Simulation summary

Within r²SCAN, HfZr9Al2 in P4/mmm is found to have a NN Zr–Zr separation of 3.08 angstrom, a minimum Zr–Al interatomic distance of 3.11 angstrom and a minimum Hf–Zr interatomic distance of 3.13 angstrom.